Simulation summary

Formula	Space group	Method	Enthalpy of mixing ΔH_mix from the R3̄ end members KB₂BiO₆ and KB₂PO₆ [meV atom⁻¹]
K2B4BiPO12	P-1	PBEsol	22.82